| Compound | System | Theory | Remark | Result |
|---|---|---|---|---|
| Si0.5Ge0.5(100)-(2×1), with one Cl on each dimer atom | reaction Si2H6 → SiH2(SiH3)* + H* (opening one of the surface's Si-Ge bonds), 1.22 nm² cell | HSE06-D3(BJ)//r²SCAN+rVV10 | r2SCAN+rVV10 missed its lab check on barriers; a lower path may exist; a lower, reacted state exists; one random arrangement of the alloy | barrier height measured from the adsorbed state 1.88 eV |
| atomic Br adsorbed on N-terminated ε-TaN(10-11) | - | detailed balance with unit sticking on optB88-vdW//rev-vdW-DF2 | the same calculation in rev-vdW-DF2 missed its lab check on binding energies | log10 k$_{des}$ (s⁻¹) at 200 °C -31.5; log10 k$_{des}$ (s⁻¹) at 300 °C -23.6; log10 k$_{des}$ (s⁻¹) at 400 °C -18.0 |
| a free-standing (001) film of 6 cation layers cut from polar orthorhombic (Pca21) HfO2 | polar axis c, 1×2 cell, with 1 × (OH⁻ added on the positive face and H⁺ added on the negative face) per 52 Å² cell | one-shot HSE06 on r²SCAN+rVV10 orbitals and geometries | not checked against measurements; includes the effect of the field from its faces' net charge; rough, as the bare film leaves this phase | E$_{ads}$ per charge pair put on the faces of the bare film by taking up H$_2$O (negative if favourable) 0.719 eV |
| gaseous LuS⁺ | cation of: lutetium monosulfide | ωB97M-V//ωB97X-D3(BJ) | - | ground-state multiplicity 1 |
| the gas-phase reaction HfBr4 + HF → HfFBr3 + HBr | - | PBE0-D3(BJ) | - | modulus of the imaginary harmonic frequency of the transition structure 473 cm⁻¹; transition-state F-H bond length (bond being broken) 1.233 Å; transition-state Hf-Br bond length (bond being broken) 2.829 Å; Br···H separation in the TS structure for the nascent bond 1.620 Å; Hf···F separation in the TS structure for the nascent bond 2.059 Å |
| junction of two fcc Rh(001) electrodes with 6.9 Cl atoms per nm² between them | stack given from the bottom upwards, close-packed rows aligned | LAK + Landauer transport | the same calculation in r2SCAN missed its lab check on sharp joins of pure metals; an idealized interface | areal resistance 0.522 fΩ m²; mean reflection coefficient for electrons 55.7 %; Landauer G/A 1.066 ×10¹⁵ S/m² |
| amorphous InGaZnO4 of low density (4.75 g/cm³) | In atom (bonded to 5 O at 2.06 to 2.20 Å), defect-free, quenched sample 5 | HSE06 on r²SCAN geometries | such values missed their lab check, which had only other elements; a learned potential made the glass; the sign means little, as η is near 1 | ¹¹⁵In quadrupole coupling C_Q (eQV_zz/h) 187 MHz |
| an O vacancy near the interface of amorphous HfO2 on amorphous InGaZnO4 | 0.0 Å into the amorphous HfO2 from interface 1, at a site bonded to 2 Hf + 1 In + 1 Zn | r2SCAN meta-GGA | one site in one model; shallow levels aren't counted; includes a wider rearrangement of the stack; a lower structure may be missing | q for E$_{VBM}$ ≤ E$_F$ ≤ E$_{CBM}$ in a-InGaZnO$_4$ 2 e |